Calculated properties

Compound	System	Functional	Remark	Result
β-phase ZrF4(100)	ligand transfer F* + SiHCl(CH3)2 → Cl* + SiHF(CH3)2, which hands Cl to a top Zr atom (originally bonded to 6 F), periodic surface cell, 1.54 nm² in area	ωB97M-V//r2SCAN+rVV10	r2SCAN+rVV10 missed its lab check on barriers	ΔE‡ relative to the adsorbed state 0.90 eV; transition-state energy relative to the separated reactants -0.07 eV; reverse barrier from the adsorbed products 0.91 eV; overall activation barrier including product desorption (maximum energy increase from any state to a subsequent one) 0.90 eV
diffusion of the Si self-interstitial along the coincidence interface of C54 TiSi2(001) with two sheets of graphene	matched at 1:4 surface cells, rotated by 0.1°, graphene strained by -2.8% and -3.4%, with a the shortest axis and c the longest	r2SCAN+rVV10	the same calculation in r2SCAN missed its lab check; an idealized interface; may depend on the cell's width	[110] migration barrier 1.56 eV; migration activation energy in-plane, at right angles to [110] 1.29 eV; lowest-direction migration energy relative to bulk 1.22 eV; migration barrier in the easiest direction minus the bulk's, plus the segregation energy -0.39 eV
cyclo[C(CHCH3)CHCHCHCH] adsorbed on Rh(211)	-	detailed balance with unit sticking on rev-vdW-DF2	this method missed its lab check on binding energies	base-10 logarithm of the desorption rate constant in s⁻¹ at 200 °C -20.0; base-10 logarithm of the desorption rate constant in s⁻¹ at 300 °C -13.2; base-10 logarithm of the desorption rate constant in s⁻¹ at 400 °C -8.5
one H atom adsorbed on clean p(2×2)-reconstructed Si(100) with asymmetric dimers	-	r2SCAN+rVV10	this method missed its lab check on barriers; the search for paths was incomplete	adatom migration barrier for hopping in the most favorable direction 1.766 eV; Ea for hopping along the second-fastest diffusion direction 1.979 eV
Mo(CO)6* → Mo(CO)5* + CO* on Mo(110) precovered with 11.4 H atoms/nm²	slab area 1.75 × 10⁻¹⁴ cm² per cell	optB88-vdW//rev-vdW-DF2	the same calculation in rev-vdW-DF2 missed its lab check on clean surfaces' barriers	forward barrier Ea,fwd, referenced to the adsorbed reactant 0.06 eV; saddle-point energy with respect to the gaseous reactant -3.43 eV; transition-state destabilisation relative to the clean surface, both energies referenced to the gas (positive = less stable) 0.95 eV
clean W(110)	reaction MoCl5 → MoCl4* + Cl* at a full inhibitor layer of benzaldehyde (bound by benzaldehyde → C7H5O* + ½ H2; 2.0 per nm²), less one molecule per cell,, 1.48 nm² surface unit cell, gas-phase pressure of 10 Pa	transition-state theory on r2SCAN+rVV10	not checked against measurements; the product can fall back, so it assumes a further step that takes 1 s; with estimated vibrations	common logarithm of the net per-site reaction rate in s⁻¹ at 250 °C, competition from other reactions ignored 0.0; common logarithm of the net per-site reaction rate in s⁻¹ at 400 °C, competition from other reactions ignored 0.2; common logarithm of the net per-site reaction rate in s⁻¹ at 550 °C, competition from other reactions ignored 0.4
Ru(0001) at a terrace loading of 1.0 F/nm²	etch step *RuOF2 + *F → RuOF3(g) (the Ru is an adatom, and takes F from the terrace), periodic surface cell, 1.01 nm² in area	transition-state theory on r2SCAN+rVV10	not checked against measurements; a structure isn't fully relaxed; the products lie above the transition state	log10 k for crossing the barrier at 25 °C (k in s⁻¹) 2.1; log10 k for crossing the barrier at 250 °C (k in s⁻¹) 6.5; log10 k for crossing the barrier at 600 °C (k in s⁻¹) 8.8
amorphous gallium zinc oxide with an atomic Ga:Zn ratio of 1:2	O atom (neighbours Ga at 1.86 Å (which has 4 O), Zn at 1.99 Å (4 O), Zn at 2.08 Å (4 O), Zn at 2.15 Å (3 O); 3.47 Å from the defect) at an O vacancy (charge +1; the missing O was bonded to 4 Zn; nearest metals Zn at 1.8 Å, Zn at 2.4 Å, Zn at 2.5 Å, Zn at 2.5 Å and Ga at 3.2 Å)	LAK on r2SCAN geometries	a learned potential made the glass; this form is never the stable one in HSE06	local s spin magnetization inside the PAW sphere 0.007 electrons; p-projected spin density integrated over the atomic PAW sphere 0.033 electrons
amorphous InGaZnO4 cooled from the melt at 3 K/ps	24 Zn atoms, pristine structure from quench run 2	r2SCAN	not checked against measurements; a learned potential made the glass	initial-state σ(ΔEB) of Zn 1s across atoms 0.33 eV; most negative Zn 1s core-level binding-energy shift from the average (initial-state approximation) -0.96 eV; largest upward shift of the Zn 1s core-level binding energy from its site-averaged value (initial-state model) 0.73 eV
4H-silicon carbide	Cl(C)–H(i) pair, 4H host, defect with charge 0 and Cs point-group symmetry	HSE06 at r2SCAN's lattice	-	H–Si bond length at the defect 1.480 Å
polar orthorhombic (Pca21) Hf0.5Zr0.5O2 with Ba on 3.12% of the cation sites and compensating vacancies on 1.56% of the O sites	(111) film at +2% biaxial strain, one quasi-random Zr16Hf15BaO63 cell	r2SCAN+rVV10	-	⟨Z*⟩ of Ba 2.83 e; ⟨Z*⟩ of Hf 5.24 e; ⟨Z*⟩ of Zr 5.29 e; ⟨Z*⟩ of O -2.64 e
amorphous indium gallium oxide with an atomic In:Ga ratio of 1:1	In atom (bonded to 5 O at 2.02 to 2.25 Å), pristine structure from quench run 2	r2SCAN	such values missed their lab check, which had only other elements; a learned potential made the glass; the sign means little, as η is near 1	¹¹⁵In nuclear quadrupole coupling constant (C_Q) 337 MHz; asymmetry parameter η of the electric field gradient tensor 0.94